We ran GGA-PBEsol on Pd diffusion along the coincidence interface of Rh(111) with Al-terminated α-Al2O3(0001) (matched at 3:1 surface cells, rotated by 30°, Al2O3 strained by -2.2% and -2.2%) (remark: the same calculation in r2SCAN missed its lab check; an idealized interface; the cell's two interfaces act on each other across the thin layer) and found that its substitutional palladium energy relative to the most stable palladium state there is 0.00 eV and its relative energy of the substitutional Pd–vacancy pair on Rh sites, referenced to the most stable Pd state there is 0.98 eV.